LiAlSnPbO6 (R3) by HSE06 (remark: doubtful: it includes the strain energy of another functional's geometry) → excess enthalpy over a mechanical mixture of R3 LiAlPb2O6 and R3 LiAlSn2O6 -4.161 meV per atom